rutile-type TiO2 with 2 substitutional Al on the Ti sublattice and 1 vacancy on the O sublattice per 16-formula-unit cell, lowest arrangement found, (100) film at -2% biaxial strain, space group Cm, the ideal rutile cell's axes, single domain at 0 K and fixed strain
functional: r²SCAN+rVV10 with PBEsol's Born charges and ε∞
remark: this method missed its lab check; the rutile cell can't hold a distortion that may lower it; undoped rutile TiO2 comes out much too soft
permittivity between fields of ±1 MV/cm (normal to the film): 76.3
polarization induced by 1 MV/cm (normal to the film, in the stiffer sense): 6.48 μC/cm²
energy density stored at 1 MV/cm (normal to the film, in the stiffer sense): 3.14 J/cm³

Ruddlesden-Popper-type Sr5Ti4O13, stress-free, space group Ccce, the ideal Ruddlesden-Popper cell's axes a ≤ b, single domain at 0 K and fixed strain
functional: r²SCAN+rVV10 with PBEsol's Born charges and ε∞
remark: this method missed its lab check; functionals disagree on whether it's polar; the soft mode is very sensitive to the pseudopotentials
permittivity between fields of ±1 MV/cm (along b): 167
polarization induced by 1 MV/cm (along b): 14.71 μC/cm²
energy density stored at 1 MV/cm (along b): 5.14 J/cm³